First-principles data

[HSE06] HfTiI8 [P2]: calculated minimum direct band gap = 2.015 eV
[PBEsol] Fe5Co2Pd2Ni [Amm2]: average DOS within approximately ±0.2 eV of the Fermi level = 0.844 states/eV per atom, spin polarization P close to the Fermi level = -63.26 %, maximum local spin moment = 2.780 μB
[LDA] ordered W0.5Mo0.5O3 [P4/mmm], pressurized to 10 GPa (remark: doubtful): average DOS within approximately ±0.2 eV of the Fermi level = 0.087 states/eV per atom
[PET-OMat-S (machine-learned potential)] In6PNAs4 [Pmm2], -1.2% isotropic strain within the (001) plane: atomic volume = 26.1 A^3/atom
[PET-OMAD-S (machine-learned potential)] HfZr2CN2 [P3m1] (remark: without LO-TO splitting): top zone-centre optical mode = 601 cm^-1
[PBE] Zn3Ge2 [P4/mbm], pressurized to 8 GPa: atomic volume = 16.4 A^3/atom
[PBEsol] PZT 50/50 [P4/mmm], pressurized to 7.5 GPa (remark: doubtful): average electron effective mass = 0.72 m_e
[revPBE] PbZnSSe [P3m1] (remark: doubtful): direction-averaged hole mass mh (harmonic mean) = 0.629 m_e